DFT results

Formula, Space group, Functional, Calculated energy gap [eV]
Hf4CoGa, "P4/mcc, #124", HISS+SOC, 0.0
BaMoSe3, P63/mmc, DFT-r2SCAN, 0.0
VOCl3, "Aem2, #39", HSE06+D3(BJ), 3.9
SeO2, P42/mbc, HSE06+D3(BJ), 5.0